DFT results

When MnGeTeO6 [P312, #149] is calculated with r²SCAN+U+rVV10, the formation enthalpy is -1.7 eV per atom.